* In4B4P2SbAs5 (space group I-42m): LDA mean density of states in a window of roughly ±0.4 eV centred on E_F 0.081 states/eV per atom
* MgTl2SnS4 (space group I-42m, no. 121): r2SCAN lattice constant a 7.909 Å, length of lattice vector c 6.567 Å
* (100) CaBiS2Br surface (space group C2/m, no. 12), 13.2 Å slab: PBEsol conduction band minimum below the vacuum level 4.25 eV
* ilmenite-type ZnGeO3 (space group R-3), Au substituting for Ge, 1 in 8: HSE06 energy of substitution 7.16 eV
* GaAl3P2Sb2 (space group Cm, no. 8), Sb-site Sn (Sn_Sb) (site 2 of 2), substituted fraction x = 1/12: r2SCAN lattice constant a 13.63 Å, unit-cell parameter b 4.065 Å, length of lattice vector c 7.177 Å, doped-site bond distance d_avg, averaged over the 4 nearest neighbours 2.635 Å, relative change in volume per atom -0.058 %
* Mn2TiSe4 (space group Cm): r2SCAN formation energy from the elements -1.04 eV per atom
* (001) La2GaTe surface (space group Cmcm, no. 63), 13.1 Å slab: r2SCAN theoretical band gap 0.00 eV
* AlB2 (aluminium diboride) (space group P6/mmm, no. 191), B-site O (O_B), dopant: O, 2.08%: r2SCAN lattice constant a 3.007 Å, length of lattice vector c 3.292 Å, doped-site bond distance d_avg, averaged over the 3 nearest neighbours 1.825 Å, relative change in volume per atom 1.672 %
* (0001) SnNi2Se3 surface (space group P-3m1, no. 164), 5.1 Å slab: PBEsol E_vac − E_F 4.18 eV
* SnPb5S3Te2Se (space group Cm): PBEsol (remark: doubtful: the gap is so narrow that the bands may be inverted) m_e* 0.11 m0
* MgB2S4 (space group I4/m), (100) surface, 13.5 Å film: HSE06 surface formation energy 0.29 J/m²
* CuCoGaO4 (space group Imma), Mn substituting for Co, 1 in 4: PBEsol (remark: not the ground state) energy of substitution -1.73 eV
* Na2AuCoO4 (space group Amm2, no. 38), neutral interstitial O (O_i), 32-atom supercell, referenced to the pure elements: PBEsol (remark: not the ground state; doubtful) E_f -0.33 eV
* ZrGa2Al (space group I-4m2, no. 119), neutral Ga on the Al site (Ga_Al), calculated in a cell of 36 atoms: r2SCAN mean density of states in a window of roughly ±0.4 eV centred on E_F 0.283 states/eV per atom
* (001) UPO4Cl surface (space group Cmcm, no. 63), 7.0 Å slab: r2SCAN conduction band minimum below the vacuum level 4.53 eV
* Fr2PdBr6 (space group Fm-3m, no. 225): r2SCAN+D3(BJ)+SOC (remark: doubtful: it includes the strain energy of another functional's geometry) formation energy from the elements -1.33 eV per atom
* La2Pd2SiAs (space group P-6m2, no. 187): HSE06 theoretical band gap 0.00 eV
* Si7C (space group Cm), B substituting for C (site 1 of 2), 25% B: GFN1-xTB (tight binding) mean density of states in a window of roughly ±0.4 eV centred on E_F 0.172 states/eV per atom
* LiInI4O12, sheet: r2SCAN+D3(BJ)-ATM IP 7.26 eV
* Hf4Ti3C2N5 (space group R3m, no. 160), N-site P (P_N) (site 2 of 5), dopant: P, 20%: r2SCAN mean density of states in a window of roughly ±0.4 eV centred on E_F 0.319 states/eV per atom
* Sr2Pd4Sn3As (space group P-4m2, no. 115), Pd-site Au (Au_Pd) (site 3 of 3), substituted fraction x = 1/16: r2SCAN+rVV10 (remark: doubtful: it includes the strain energy of another functional's geometry) energy of substitution 0.46 eV
* (100) Nb6WPt surface (space group I4/mmm, no. 139), 11.4 Å slab: LDA (remark: doubtful: it includes the strain energy of another functional's geometry) surface formation energy 2.78 J/m²
* VMo2TaS8 (space group Pmm2, no. 25), neutral vacant S site (Va_S) (next to 2 Mo and 1 V), 24-atom supercell, referenced to the pure elements: r2SCAN+D3(BJ) E_f 3.07 eV
* GaAl2In3P3Sb3 (space group Pmm2, no. 25): LAK hole effective mass (harmonic mean over directions) 0.248 m0